First-principles data

Formula  Case  Functional  Intramolecular Al–C bond length of the adsorbed species [Å]  r$_{max}$(C–C), adsorbate-internal bonds [Å]
Al(C2H5)3 adsorbed on Al-terminated θ-CuAl2(001) precovered with 3.3 (Cp) per nm²  slab area 1.83 × 10⁻¹⁴ cm² per cell  rev-vdW-DF2  2.00  1.54